Simulation summary

[r2SCAN+rVV10 shifted to the HSE06 gap] NaBr7 (P-1): static refractive index n(0) = 2.32, ε_inf = 5.39, n at 589 nm = 2.59, Δn(λ → ∞) = 1.114, birefringence at 589 nm = 1.496, absorption threshold for vertical transitions at α = 1 μm⁻¹ = 2.87 eV
[r2SCAN+rVV10 shifted to the HSE06 gap] (H3O)AsF6 (P-1): static refractive index n(0) = 1.43, ε_inf = 2.05, n at 589 nm = 1.44, Δn(λ → ∞) = 0.025, birefringence at 589 nm = 0.025, reciprocal dispersive power = 110
[r2SCAN+rVV10 shifted to the HSE06 gap] C4H7NO2S (P212121): static refractive index n(0) = 1.70, ε_inf = 2.89, n at 589 nm = 1.72, Δn(λ → ∞) = 0.033, birefringence at 589 nm = 0.034, reciprocal dispersive power = 51
[r2SCAN+U shifted to the HSE06 gap] BiMn2O6 (P-31m): static refractive index n(0) = 2.96, ε_inf = 8.79, n at 589 nm = 2.99, Δn(λ → ∞) = 0.161, birefringence at 589 nm = 0.098, absorption threshold for vertical transitions at α = 1 μm⁻¹ = 1.53 eV
[r2SCAN shifted to the HSE06 gap] SrLa2GeN4 (Cmcm): static refractive index n(0) = 2.54, ε_inf = 6.44, n at 589 nm = 2.81, Δn(λ → ∞) = 0.107, birefringence at 589 nm = 0.171, absorption threshold for vertical transitions at α = 1 μm⁻¹ = 2.18 eV
[r2SCAN shifted to the HSE06 gap] Mg2PuIrO8 (Cmmm): static refractive index n(0) = 3.07, ε_inf = 9.43, n at 589 nm = 2.69, Δn(λ → ∞) = 1.454, birefringence at 589 nm = 0.992, absorption threshold for vertical transitions at α = 1 μm⁻¹ = 0.90 eV
[r2SCAN shifted to the HSE06 gap] KHAs2O6 (P21/c): static refractive index n(0) = 1.66, ε_inf = 2.75, n at 589 nm = 1.68, Δn(λ → ∞) = 0.016, birefringence at 589 nm = 0.016, reciprocal dispersive power = 53
[r2SCAN+rVV10 shifted to the HSE06 gap] Rb3YBi2S6 (C2/m): static refractive index n(0) = 2.52, ε_inf = 6.33, n at 589 nm = 2.73, Δn(λ → ∞) = 0.210, birefringence at 589 nm = 0.291, reciprocal dispersive power = 9.0
[r2SCAN+rVV10 shifted to the HSE06 gap] C12H11BrO4S (P-1): static refractive index n(0) = 1.76, ε_inf = 3.11, n at 589 nm = 1.80, Δn(λ → ∞) = 0.315, birefringence at 589 nm = 0.360, reciprocal dispersive power = 25
[r2SCAN+rVV10 shifted to the HSE06 gap] Rb2Gd2Te3S (P3m1): static refractive index n(0) = 2.46, ε_inf = 6.04, n at 589 nm = 2.79, Δn(λ → ∞) = 0.148, birefringence at 589 nm = 0.332, absorption threshold for vertical transitions at α = 1 μm⁻¹ = 2.38 eV
[r2SCAN shifted to the HSE06 gap] LaAg(SO4)2 (P-3m1): static refractive index n(0) = 1.65, ε_inf = 2.71, n at 589 nm = 1.66, Δn(λ → ∞) = 0.015, birefringence at 589 nm = 0.015, reciprocal dispersive power = 65
[r2SCAN+rVV10 shifted to the HSE06 gap] KAsSe2 (Cc): static refractive index n(0) = 2.39, ε_inf = 5.71, n at 589 nm = 2.65, Δn(λ → ∞) = 0.203, birefringence at 589 nm = 0.278, absorption threshold for vertical transitions at α = 1 μm⁻¹ = 2.42 eV
[r2SCAN+rVV10 shifted to the HSE06 gap] Bi3CmS6 (P21/m): static refractive index n(0) = 3.14, ε_inf = 9.87, n at 589 nm = 3.64, Δn(λ → ∞) = 0.052, birefringence at 589 nm = 0.105, absorption threshold for vertical transitions at α = 1 μm⁻¹ = 2.15 eV
[r2SCAN+U shifted to the HSE06 gap] ZnFeP2O7 (P21/c): static refractive index n(0) = 1.71, ε_inf = 2.93, n at 589 nm = 1.73, Δn(λ → ∞) = 0.032, birefringence at 589 nm = 0.034, reciprocal dispersive power = 61
[r2SCAN shifted to the HSE06 gap] orthorhombic Li4SnS4: static refractive index n(0) = 2.09, ε_inf = 4.38, n at 589 nm = 2.18, Δn(λ → ∞) = 0.079, birefringence at 589 nm = 0.101, reciprocal dispersive power = 17
[r2SCAN+U shifted to the HSE06 gap] V4O3F9 (P1): static refractive index n(0) = 1.93, ε_inf = 3.71, n at 589 nm = 2.08, Δn(λ → ∞) = 0.237, birefringence at 589 nm = 0.317, absorption threshold for vertical transitions at α = 1 μm⁻¹ = 2.63 eV